TeOI$_{2}$ [Pmmn, #59] was studied in GW (G0W0 from HSE06), where its calculated minimum direct band gap equals 2.419 eV.

Co4Ga3Sn [P4/mmm] (+1.5% uniaxial strain along [100]) was studied in PET-OMAD-S (machine-learned potential), where its strain energy E$_{s}$ equals 1.089 meV per atom and its uniaxial stress (tension positive) equals 1.716 GPa.